Within r2SCAN, an O atom (bonded to 1 In and 3 Zn; 3.09 Å from the defect) at an O vacancy holding two H (charge 0; as two H on metals; the missing O was bonded to 1 Ga and 2 Zn; nearest metals Zn at 1.7 Å, Ga at 2.2 Å, Zn at 2.6 Å, Zn at 3.3 Å and Ga at 3.7 Å) in low-density amorphous InGaZnO<sub>4</sub> (5.53 g/cm³) (remark: not checked against measurements; a learned potential made the glass; includes a lasting rearrangement of the glass; with the core hole its sign may differ) is found to have an initial-state O 1s binding-energy shift (relative to its element's mean in the defect-free film) of 0.20 eV and an initial-state O 1s binding-energy shift (relative to the same atom without the defect) of 0.08 eV.